Simulation summary

Formula  Case  Method  Remark  Result
Si  sodium at an interstitial site (Na_{i}), net charge +1 e  DFT-r2SCAN  -  radial distance R of the 4 nearest Si atoms from Na 2.50 angstrom; Na–Si bond-stretching force constant (4 nearest Si neighbours) 4.8 eV/Å²; 5th to 10th shortest Na–Si interatomic distance 2.78 angstrom; k_stretch(Na–Si) for the 5th–10th nearest Si 2.1 eV/Å²
4H-SiC  sodium at an interstitial site (Na_{i}), 4H structure, net charge +1  DFT-PBEsol  from a small supercell, whose images affect the defect strongly  4th to 6th shortest Na–Si interatomic distance 2.46 angstrom; k_stretch(Na–Si) for the 4th–6th nearest Si 5.0 eV/Å²